{"compound": "1L-WSSe (S side down) contacted by graphite", "method": "r²SCAN+rVV10", "work of separation without relaxation [J m⁻²]": 0.329, "monolayer–substrate separation [angstrom]": 3.44, "WF of the contact [eV]": 4.31, "E_vac(with sheet) − E_vac(without sheet) [eV]": -0.511}
{"compound": "1L-ZrNCl contacted by molybdenum disilicide (110)", "method": "r²SCAN+rVV10", "work of separation without relaxation [J m⁻²]": 0.389, "monolayer–substrate separation [angstrom]": 3.31, "WF of the contact [eV]": 4.19, "E_vac(with sheet) − E_vac(without sheet) [eV]": 0.519}
{"compound": "1L-phosphorene contacted by niobium diselenide", "method": "r²SCAN+rVV10", "work of separation without relaxation [J m⁻²]": 0.324, "monolayer–substrate separation [angstrom]": 3.38, "WF of the contact [eV]": 5.76, "E_vac(with sheet) − E_vac(without sheet) [eV]": -0.499}
{"compound": "1L-TiS₃ contacted by AuIn₂(111)", "method": "r²SCAN+rVV10", "work of separation without relaxation [J m⁻²]": 0.539, "monolayer–substrate separation [angstrom]": 2.75, "WF of the contact [eV]": 4.22, "E_vac(with sheet) − E_vac(without sheet) [eV]": 0.705}